Crystal	Space group	Theory	Modulus of elasticity in shear [GPa]	Young's modulus (Y) [GPa]	Poisson's ratio	Density [g/cm³]	Bulk modulus B [GPa]	Universal elastic anisotropy (AU)
AuPd6Ti	P4/mmm, No. 123	r²SCAN	57.4	156	0.36	12.1	185	1.6
LaInB12	Fm-3m	r²SCAN	110	267	0.21	4.30	153	0.87